At the PET-OMat-S (machine-learned potential) level, neutral antisite Zn on the vanadium sublattice (Zn(V)) in VZn7 [Fm-3m, #225] (32-atom cell, V-rich) shows an E_form of 0.41 eV.

According to r²SCAN, a Sn atom occupying an Al lattice site (Sn(Al)) (site 4 of 4) in InAl2PAs2 [P3m1, #156] (1 in 16) has a unit-cell parameter a of 4.074 Å, a unit-cell parameter c of 20.10 Å, a ⟨d⟩ from the doped site to its 4 NNs of 2.632 Å and a change in average atomic volume of 1.183 %.

At the rev-vdW-DF2 level, CuNi3O4 [Fmmm, #69] shows a theoretical E_gap of 0.00 eV.

According to r²SCAN, the perovskite CaCrO3(001) surface (7.8 Å film) (remark: not the ground state) has a γ_surf of 1.14 J/m².

At the r²SCAN level, the PtCuAl3(11-20) surface [P3m1, #156] (4.2 Å film) shows an avg. NN distance r_NN of 2.501 Å, a separation of the film's two opposite outermost atomic planes of 2.187 Å and a shortest interatomic contact of 2.487 Å.

According to DFT-LDA, Zr8Al4CN3 [P-3m1] has a DOS within ~0.4 eV of E_F of 0.379 states/eV per atom.

At the r²SCAN level, Ni substituting for Pb in pyrite-type PbO2 [Pa-3] (1 in 8) shows a substitution energy E_sub of 1.94 eV.

At the TM level, an As atom occupying a P lattice site (As(P)) (next to 4 Nb, 4 P and 1 Ta) in TaNbSi2P2 [P4mm, #99] (1 in 16) (remark: doubtful: it includes the strain energy of another functional's geometry) shows a substitution energy E_sub of 0.28 eV.